Calculated properties

Q: What does HSE06 ΔSCF on r²SCAN+rVV10 geometries give for a surface Ga atom (bonded to 5 O; 1.4 Å below the adsorbate-free surface's top heavy atom) beside intact adsorbed Si2Cl6 on amorphous InGaZnO4 with 6.9 OH per nm² (coverage 0.86 per nm²) (remark: its lab check passed, but had no case like this; one small patch, and a learned potential made the glass; the surface is metastable, as it has a lower form; at best metastable, as a reacted form is lower; a bond of the surface opens)?
A: The Ga 2p3/2 core-level shift with respect to the substrate line is -0.19 eV.

Q: What does B2GP-PLYP-D3(BJ)//ωB97X-D3(BJ) give for gaseous MnBr3 (name: manganese tribromide) (remark: not checked against measurements; spin-contaminated)?
A: The vertical detachment energy (VDE) of the anion is 5.20 eV.

Q: What does r²SCAN+rVV10//rev-vdW-DF2 give for the reaction CH3N(CH2)CH3* → CH3N(CH2)CH2* + H* on Al/Ir-terminated IrAl(110) (remark: not checked against measurements)?
A: The reaction energy at infinite separation of the adsorbed species is -0.61 eV.

Task: estimate the r²SCAN+rVV10 result for calcium-doped ZrO2 in the polar Pca2_1 phase, Ca on 3.12% of cation sites with compensating V_O on 1.56% of O sites ((001) film, equibiaxial strain -1%, one SQS realization, cell contents Zr31CaO63).
Answer: ECN(Ca) 5.9, mean bond distance of Ca to its bonded neighbours 2.289 Å, ECN(Zr) 6.7, mean bond distance of Zr to its bonded neighbours 2.136 Å, ECN(O) 3.4 and mean bond distance of O to its bonded neighbours 2.137 Å

Task: estimate the r²SCAN+rVV10//rev-vdW-DF2 result for the loss of one I atom from adsorbed Al(CH3)3I to the Al/Sc-terminated Al3Sc(111) surface, leaving Al(CH3)3* and I* (remark: this method puts whole depositions too far uphill; an adsorbate has partly split).
Answer: reaction energy at infinite separation of the adsorbed species -0.42 eV

Q: What does scalar-relativistic PBE0 give for an isolated system of one neutral antimony atom and one neutral iridium atom (lowest-energy state found, separate α and β spatial orbitals) (remark: unlike r2SCAN's)?
A: The Nα − Nβ at R = 0.6 Å is 2.

Q: What does r²SCAN give for an In atom (bonded to 5 O at 2.10 to 2.20 Å) in In-Ga-Zn oxide (amorphous, 3:1:2 metal atomic ratio) (undefected host, quenched structure no. 4) (remark: such values missed their lab check, which had only other elements; a learned potential made the glass; the sign means little, as η is near 1)?
A: The ¹¹⁵In NQCC (C_Q) is -148 MHz and the EFG asymmetry parameter η is 0.96.

Task: estimate the ωB97M-V/SMD//B3LYP-D4 result for the first transition state in the aqueous oxidation of the Si-Si bond of Si(SiH3)(NH2)(OH)-SiH3 (a cluster model of silicon with nitrogen) by HO2⁻ (3 further explicit waters, etchant at 1 mol/L, multistep oxidation; at this point: Si-O forms).
Answer: Wiberg bond index of the Si–Si bond to the leaving group 0.90, net atomic charge of the silicon centre from intrinsic atomic orbitals 1.05 e, leaving Si atom charge (IAO) 0.31 e and Wiberg index for the partially formed Si-O bond 0.17